First-principles data

formula, case, method, remark, result
O vacancy with added NH near the a-HfO2/a-InGa3Zn2O8 interface, distance from interface 1 into the amorphous InGa3Zn2O8: 0.7 Å, TASK, one site in one model; the passivant doesn't stay bonded at the defect; includes a wider rearrangement of the stack; the same calculation in HSE06 missed its lab check, "E_t − E_v (+5/0), a-InGa3Zn2O8 1.39 eV"
an O vacancy near the interface of amorphous Al2O3 on amorphous InGa3Zn2O8, 0.7 Å into the amorphous Al2O3 from interface 1, HSE06 hybrid DFT, one site in one model; one charge is only metastable; this method missed its lab check, "E_t − E_v (+1/0), a-InGa3Zn2O8 3.11 eV"